DFT results

Compound	Functional	Remark	log₁₀ of the upper-bound high-pressure-limit rate coefficient in s⁻¹ at 200 °C	log₁₀ of the upper-bound high-pressure-limit rate coefficient in s⁻¹ at 300 °C	log₁₀ of the upper-bound high-pressure-limit rate coefficient in s⁻¹ at 400 °C
the gas-phase reaction Cu(allyl)2 → Cu(allyl) + allyl	a collision-limit estimate on r2SCAN-D4//PBE0-D3(BJ)	not checked against measurements	-0.6	2.7	5.1
gas-phase reaction Ta(NtBu)(OEt)3 → Ta(NtBu)(OEt)2 + OEt	a collision-limit estimate on CCSD(T)//PBE0-D3(BJ)	not checked against measurements	-31.7	-22.4	-15.8